First-principles data

isolated Y atom dissolved interstitially in a-C:H (H atomic fraction 36%), charge state +1, averaged over the lowest-energy site in each cell; r2SCAN (remark: the glass is a bond-switching model; an electronic state is unsure); Bader charge on the Y atom: 1.96 e; total magnetic moment: 0.0 μB
cubic O3Y2 (space group Ia-3, #206), Hf(Y)-Si(Y) associate, q = -2, sites: Y (6 O at 2.25–2.33 Å) and Y (6 O at 2.28 Å); r2SCAN; q_Bader(Y) for one atom 3.3 Å from the defect center: 2.15 e; q_Bader(O) for one atom 3.3 Å from the defect center: -1.45 e; q_Bader(O) for one atom 3.4 Å from the defect center: -1.42 e; q_Bader(Y) for one atom 3.8 Å from the defect center: 2.07 e; q_Bader(Y) for one atom 4.1 Å from the defect center: 2.19 e; q_Bader(O) for one atom 4.4 Å from the defect center: -1.45 e